Calculated properties

- cubic gold (Au) (Fm-3m), (111) slab, 21.2 Å thick layer: PBEsol+D3 (remark: doubtful: it includes the strain energy of another functional's geometry) surface energy 1.97 J/m²; vs experimental value: Au (Fm-3m): mean surface energy = 1.39 J/m² (at the melting point)
- delta-TiH2 (Fm-3m), (110) surface, 9.3 Å film: PET-OMAD-S (machine-learned potential) surface energy 1.76 J/m²
- rhombohedral PbCdSSe (R3m), (11-20) slab, 6.1 Å thick layer: DFT (PBEsol) surface energy 0.37 J/m²
- 4H-silver, (0001) slab, 16.9 Å thick layer: PET-OMAD-S (machine-learned potential) surface energy 0.98 J/m²; vs experimental value: Ag (Fm-3m): mean surface energy = 1.14 J/m²
- NaCl-type silver chloride, (110) slab, 3.9 Å thick layer: PET-OMAD-S+D3(BJ) (machine-learned potential) surface energy 0.57 J/m²
- monoclinic Au₅Li₂ (C2/m), (100) slab, 4.7 Å thick layer: DFT (PBE) (remark: doubtful: it includes the strain energy of another functional's geometry) surface energy 0.67 J/m²
- tetragonal HfSi₄C₅ (I-4), (100) slab, 14.1 Å thick layer: SevenNet-0 (machine-learned potential) surface energy 3.37 J/m²
- orthorhombic Al₃CoTaTi (Amm2), (010) slab, 7.3 Å thick layer: DFT (PBEsol) surface energy 2.19 J/m²